At the r2SCAN molecular dynamics level, one impact of a neutral 15 eV Ar atom on rearranged form of bare β-Si3N4(0001) (incident along the normal, aimed at a point 0.1 Å from the middle of the widest gap between the top atoms, on a line that passes 0.24 Å from N 1.7 Å below the top and 1.54 Å from Si 1.9 Å below the top, slab at 0 K, depths below the host's highest atom, negative above it) (remark: one trajectory, not a mean) shows a kinetic energy carried by the projectile 1.3 fs into the trajectory of 15.02 eV, a kinetic energy carried by the projectile 8.9 fs into the trajectory of 14.72 eV, a kinetic energy carried by the projectile 16.8 fs into the trajectory of 12.52 eV, a kinetic energy carried by the projectile 24.1 fs into the trajectory of 6.51 eV, a kinetic energy carried by the projectile 28.2 fs into the trajectory of 3.47 eV and a kinetic energy carried by the projectile 64.9 fs into the trajectory of 1.04 eV.
At the r2SCAN molecular dynamics level, one impact of a neutral 25 eV Ar atom on initially bare Si(100), with buckled dimers (p(2×2)), after adding 13.5 F per nm² (incident along the normal, aimed at a point 0.1 Å from the highest atom, which is F, on a line that passes 0.10 Å from F 1.0 Å above the top and 1.01 Å from Si 0.2 Å below the top, slab at 0 K, depths below the host's highest atom, negative above it) (remark: one trajectory, not a mean) shows a kinetic energy carried by the projectile 1.2 fs into the trajectory of 25.01 eV, a kinetic energy carried by the projectile 7.1 fs into the trajectory of 24.84 eV, a kinetic energy carried by the projectile 13.1 fs into the trajectory of 22.79 eV, a kinetic energy carried by the projectile 19.9 fs into the trajectory of 10.92 eV, a kinetic energy carried by the projectile 36.5 fs into the trajectory of 1.60 eV and a kinetic energy carried by the projectile 61.2 fs into the trajectory of 0.91 eV.
According to r2SCAN molecular dynamics, one impact of a neutral 50 eV Xe atom on bare monoclinic HfO2(-111) (incident along the normal, aimed at a point 0.1 Å from the highest Hf atom, on a line that passes 1.69 Å from O at the top and 0.10 Å from Hf 0.9 Å below the top, slab at 0 K, depths below the host's highest atom, negative above it) (remark: one trajectory, not a mean) has a kinetic energy carried by the projectile 1.3 fs into the trajectory of 50.03 eV, a kinetic energy carried by the projectile 8.9 fs into the trajectory of 50.06 eV, a kinetic energy carried by the projectile 16.5 fs into the trajectory of 49.96 eV, a kinetic energy carried by the projectile 24.1 fs into the trajectory of 49.01 eV, a kinetic energy carried by the projectile 31.9 fs into the trajectory of 42.38 eV and a kinetic energy carried by the projectile 41.3 fs into the trajectory of 8.95 eV.
According to r2SCAN molecular dynamics, one impact of a neutral 50 eV Ar atom on amorphous SiO2 with 4.1 Si-CH3 per nm² (incident along the normal, on a line that passes 0.98 Å from H 1.2 Å above the top and 1.54 Å from H 1.4 Å above the top, slab at 0 K, at the moment of the greatest force on the projectile) (remark: the total energy wasn't well conserved; one trajectory, not a mean; a learned potential made the glass) has an E_kin,proj of 25.79 eV.